Al1 Ga2 Pd2, (101̄0)-oriented film, around 11 Å in thickness, indices relative to the ordered structure's axes, outermost Ga exchanged for Sn by HSE06 -> DOS within ~0.2 eV of E_F 0.342 states/eV per atom
MgZn2Al2 (I4/mmm), (100) surface, 9.7 Å film by r²SCAN -> electron work function 4.25 eV
silver antimony sulfide (AgSbS₂) (Pnma), (010)-oriented surface, thickness t = 9.6 Å by r²SCAN -> computed E_g 1.64 eV; vs experiment: bulk AgSbS2 (phase not stated): band gap 1.72 eV
Cd1 Hg3 S2 Se1 Te1 (Amm2) by r²SCAN -> Θ_D (elastic) 147.4 K